A surface Rh atom (bonded to 9 Rh, and to Al of the adsorbate; level with the adsorbate-free surface's top heavy atom) beside intact adsorbed AlMeCl2 on bare Rh(111) (coverage 1.01 per nm²) was studied in r²SCAN on r²SCAN+rVV10 geometries, where its initial-state Bader charge of Rh (no core hole) equals -0.46 e and its net Bader charge of the core-ionized rhodium atom, core-hole charge included equals -0.49 e.